Calculated properties

| Formula | Symmetry | Case | Theory | Remark | Result |
|---|---|---|---|---|---|
| Ti6Ga2O | Fm-3m | (111) surface, 18.5 Å film | r²SCAN | - | mean distance to the nearest neighbour 2.259 Å; distance between the film's outermost nuclei 16.59 Å; shortest distance between two atoms 2.057 Å |
| Sc5RhPd4 | P4/mmm | (110) surface, 9.2 Å film | r²SCAN | doubtful: the average over energy may be far from the value at the Fermi level itself, and can even change the other way | density of states within about 0.2 eV of the Fermi level 0.534 states/eV per atom |
| tetragonal Mg2Au3Bi(101) slab | P4/mmm | 15.8 Å thick | rVV10 | - | density of states within about 0.2 eV of the Fermi level 0.391 states/eV per atom |
| Hf2Nb2Zn | I4/mmm | (110) surface, 7.0 Å film | r²SCAN | - | mean distance to the nearest neighbour 2.805 Å; distance between the film's outermost nuclei 4.729 Å; shortest distance between two atoms 2.718 Å |
| monoclinic Ti8Nb2C7N | Cc | pair in the far arrangement | HSE06 | doubtful: it includes the strain energy of another functional's geometry | interaction energy of the pair (negative for attraction) -0.022 eV |
| orthorhombic SrMgAg(100) slab | Pnma | 7.7 Å thick | vdW-DF-cx | doubtful | density of states within about 0.2 eV of the Fermi level 0.542 states/eV per atom |
| MgSc2N | P63/mmc | (10-10) surface, 8.3 Å film | HSE06 | - | density of states within about 0.2 eV of the Fermi level 0.662 states/eV per atom |
| BaCuBSe3 | C2/m | (001) surface, 7.1 Å film | SCAN+rVV10 | - | electron affinity 3.0 eV |
| WMoGe2 | - | (11-20)-oriented film, thickness ≈ 10 Å | r²SCAN | - | work function 4.5 eV |
| LaOH | R-3m | (11-20) surface, 4.0 Å film | HSE06 | - | ionization potential 5.2 eV |
| hexagonal Ni7Sn | P-6m2 | point defect Au_Ni (site 1 of 3), 1 in every 21 substituted | PET-OMat-S (machine-learned potential) | - | substitution energy -0.1 eV |
| monoclinic Ru6Pt | C2/m | - | r2SCAN+SOC | - | density of states within about 0.4 eV of the Fermi level 0.995 states/eV per atom |
| rhombohedral VCl3 | R-3 | two-dimensional crystal, 2 ML | rev-vdW-DF2 | - | mean distance to the nearest neighbour 2.368 Å; height between the outermost atoms 8.494 Å; mean spacing of the layers 5.767 Å |
| hexagonal Ru2B3 | P63/mmc | point defect Se_B (6-fold site), 1 in every 24 substituted | PBEsol | - | substitution energy 4.1 eV |
| HfZr2N | Immm | - | MACE-MPA-0 (machine-learned potential) | - | volume 18 Å³/atom |
| tetragonal Rb2SrCaAs2 | P-4m2 | - | DD-PBE0 | - | calculated widest gap near the Fermi level 2.016 eV; calculated gap between filled and empty levels 2.016 eV |